GdHg6In [P63/mmc] was studied in r2SCAN, where its largest atomic moment equals 7.43 μB, its magnetisation equals 0.47 T, its size of the spin polarisation at Fermi level equals 40 % and its lead of parallel spins over the best other order equals 27 meV per magnetic atom.